amorphous Al2O3 with 7.2 OH per nm², C atom (in C11H24N3Zr; bonded to 3 H and N; one of 6 alike) of reacted ZrCp(NMe2)3 (turned into C11H24N3Zr (with H from the slab, on O)), coverage 0.45 per nm² by HSE06 ΔSCF on r2SCAN+rVV10 geometries (remark: not checked against measurements; one small patch, and a learned potential made the glass; the surface is metastable, as it has a lower form; other products may be lower) -> C 1s CLS w.r.t. C coordinated to 3 H and 1 N in the free CpZr(NMe2)3 molecule 0.06 eV